Simulation summary

r2SCAN+rVV10 predicts that the coincidence interface of Rh(111) with TiN(001) (16:11 supercell match, relative rotation 4.3°, with the strain (2.4% and -0.8%) applied to TiN) (remark: the same calculation in r2SCAN missed its lab check; an idealized interface) has a work of adhesion of 2.82 J/m^2.
harmonic transition-state theory on optB88-vdW//rev-vdW-DF2 gives dissociation of adsorbed CH2C(CH)C(CH2)CH2 into CH2C(C)C(CH2)CH2* and H* on Al-terminated RuAl(100) (remark: the same calculation in rev-vdW-DF2 missed its lab check on barriers) a log10(kf/s⁻¹) at 200 °C of -1.7, a log10(kf/s⁻¹) at 300 °C of 1.0, a log10(kf/s⁻¹) at 400 °C of 2.8 and a log10 of the site-normalized backward rate constant in s⁻¹ at unit coverages, 300 °C of 5.8.
RPBE ΔSCF on r2SCAN+rVV10 geometries predicts that a Si atom (in SiH; bonded to H, and to 3 Ru of the surface) of the adsorbed product of the step SiH3* → SiH2* + H* (earlier: SiH4 dissociates at its bond to H) on bare Ru(0001) (coverage 0.99 per nm²) (remark: not checked against measurements; the product may have lower forms) has a silicon 2p3/2 core-electron binding energy shift (ΔCEBE) from Si bonded to 4 H in gaseous SiH4, after addition of the work function of the surface without adsorbate of -3.33 eV.
r2SCAN+rVV10 predicts that wurtzite AlN with Ca on 4.17% of the cation sites and Sn on 4.17% of the cation sites (stress-free, one quasi-random Al44Ca2Sn2N48 cell) (remark: not checked against measurements) has a cell length a of 3.147 Å and a lattice constant c of 5.029 Å.
HSE06-D3(BJ)//r2SCAN+rVV10 predicts that the reaction La(TMEDA)* + 3 Cl* → La vacancy + LaCl3(TMEDA)(g) (TMEDA = tetramethylethylenediamine) at a top La atom (originally bonded to 8 Cl) on LaCl3 (10-10) (cell area 1.96 nm²) (remark: not checked against measurements; a state may be metastable) has a desorption energy (E_des) of the etch product of 4.18 eV.
B2GP-PLYP-D3(BJ)//ωB97X-D3(BJ) predicts that the dissociative attachment process e + POCl2 → Cl⁻ + POCl in the gas phase (remark: not checked against measurements) has a thermodynamic threshold energy at 0 K of -1.92 eV.
PBEsol with a finer k-mesh on r2SCAN+rVV10 geometries predicts that a short-circuited TaN(111)/Hf0.5Zr0.5O2(001)/TaN(111) capacitor with a polar Pca2_1 film and Ta-terminated electrodes (8 cation planes thick, ordered alloy, rock-salt TaN strained to fit the film, abrupt single-domain model, polarization counted from cubic fluorite, polarized from bottom to top, with one O vacancy in the outermost layer at the bottom interface, one per 79 Å², neutral cell) (remark: not checked against measurements; an electrode reconstructed; includes a change in the film far from the defect; includes the electrode's rearranging) has an uncorrected energy cost of creating a vacancy, taking O2 at 0 K as the reference state of 4.71 eV.
RPBE//rev-vdW-DF2 gives the reaction Ni(CO)* → Ni* + CO* on Ni-terminated δ-Ni2Si(100) (axes b < a < c) a reaction barrier measured from the adsorbed reactant of 0.52 eV.